Task: estimate the DFT-r2SCAN result for interstitial oxygen in amorphous InGaZnO4 quenched at 270 K/ps (at a site where it rests at charge 0 as a peroxide ion, with O bonded to Ga at 1.98 Å, Ga at 2.12 Å, and O bonded to In at 2.09 Å, In at 2.22 Å, Fermi level at the conduction band minimum, against ½O2) (remark: a learned potential made the glass; not checked against measurements, and a related check on crystals missed; one site in one model).
Answer: formation energy in charge state 0 0.70 eV and formation energy in charge state -2 -1.49 eV

Task: estimate the harmonic transition-state theory on optB88-vdW//rev-vdW-DF2 result for the reaction NHN* → N2* + H* on Ru(0001) (remark: the same calculation in rev-vdW-DF2 missed its lab check on barriers).
Answer: log10 of the forward rate constant in s⁻¹ at 200 °C 5.5, log10 of the forward rate constant in s⁻¹ at 300 °C 6.9, log10 of the forward rate constant in s⁻¹ at 400 °C 8.0 and log₁₀(k_−1/s⁻¹), reverse step, per site with θ = 1 for each reacting adsorbate, T = 300 °C -2.5

Q: What does LAK + Boltzmann transport with a constant mean free path give for B20 RhGe (r2SCAN-relaxed structure) (remark: not checked against measurements)?
A: The three-axis average of the transverse orbital MR at a field-mean free path product of 100 T nm is 1.8 %, the three-axis average of the transverse orbital MR at a field-mean free path product of 1000 T nm is 110 %, the orbital Δρ/ρ (B ∥ I, three-axis average, Bℓ = 100 T nm) is 0.42 % and the orbital Δρ/ρ (B ∥ I, three-axis average, Bℓ = 1000 T nm) is 12 %.

Q: What does DFT-r2SCAN give for the Σ39 (111) twist grain boundary in diamond-cubic Si?
A: The radius of the largest sphere that contains no nucleus is 2.59 Å.

Task: estimate the r2SCAN ΔSCF on r2SCAN+rVV10 geometries result for an N atom (in C6H20AlN3; bonded to 2 C and Al) of reacted Al(NMe2)3 (turned into C6H20AlN3 (with H2 from the slab, on O)) on a-SiO2 (4.1 OH/nm²) (adsorbed at a surface density of 0.69 × 10¹⁴ per cm²) (remark: not checked against measurements; one small patch, and a learned potential made the glass; the surface is metastable, as it has a lower form; other products may be lower).
Answer: N 1s core-level shift vs. N bonded to 2 C and Al in gaseous tris(dimethylamido)aluminum 0.20 eV, initial-state part of the N 1s shift (relative to N bonded to 2 C and Al in gaseous Al(NMe2)3) 0.61 eV and final-state (screening) part of the N 1s shift (relative to N bonded to 2 C and Al in gaseous Al(NMe2)3) -0.41 eV

Q: What does harmonic transition-state theory on rev-vdW-DF2 give for the CH2CH2I* + O* → CH2ICH* + OH* step on the (110) surface of Mo (remark: this method missed its lab check on barriers; only an estimate, as no saddle converged; a reactant or product has no intact minimum)?
A: The log10 of the forward rate constant in s⁻¹ at 200 °C, per site at unit coverages is 6.5, the log10 of the forward rate constant in s⁻¹ at 300 °C, per site at unit coverages is 7.5 and the log10 of the forward rate constant in s⁻¹ at 400 °C, per site at unit coverages is 8.2.

Task: estimate the DFT-HSE06 result for a silicon–nitrogen defect pair (Si_{Hf}–N_{O}) in baddeleyite-type HfO2 (charge 0, spin 1/2, on the O site with 4 Hf at a mean 2.20 Å, about C1 symmetry, nucleus: O with 1 Si at 1.65 Å and 2 Hf at 2.07 to 2.16 Å, 2.65 Å from the atom with the most spin) (remark: this charge is never the stable one).
Answer: isotropic hyperfine parameter a for ¹⁷O -5.85 MHz, ¹⁷O axial hyperfine parameter b with A∥ = a + 2b -3.29 MHz, e²qQ/h for ¹⁷O -2.61 MHz, EFG asymmetry parameter η 0.47, spin-up minus spin-down electron count in the atom's Voronoi cell 0.018 electrons and l = 0 projected spin population in the atom's PAW sphere 0.001 electrons

Task: estimate the PBE0-D3(BJ)//ωB97X-D3(BJ) result for the dissociative (e,2e) reaction of gas-phase WF6 leading to neutral WF5 and the F⁺ ion (remark: not checked against measurements).
Answer: minimum energy thermochemically required for the reaction at 0 K 22.38 eV